Pb$_2$CdSTe$_2$ (P$\bar{3}$m1), (11$\bar{2}$0) face, 13.0 Å slab by HISS+SOC (remark: doubtful: the cells may differ in a second way, such as a distortion that only some of them made, so their differences needn't come from the stated change) -> calculated band gap 1.4 eV